DFT results

## amorphous In-Ga oxide (In:Ga = 2:1), In atom (bonded to 5 O; to 6 O without the defect; 2.28 Å from the defect) at an O vacancy (charge 0; the missing O was bonded to 3 In; nearest metals In at 1.6 Å, In at 1.9 Å, In at 2.3 Å, In at 3.3 Å and In at 3.5 Å)
r2SCAN results
remark: such values missed their lab check, which had only other elements; a learned potential made the glass
¹¹⁵In quadrupolar coupling constant C_Q: -100 MHz
EFG asymmetry parameter η: 0.89

## amorphous indium zinc oxide with an atomic In:Zn ratio of 2:1, In atom (bonded to 5 O at 2.06 to 2.14 Å), quenched sample no. 7, free of defects
LAK on r²SCAN geometries results
remark: such values missed their lab check, which had only other elements; a learned potential made the glass
¹¹⁵In quadrupolar coupling constant C_Q: 147 MHz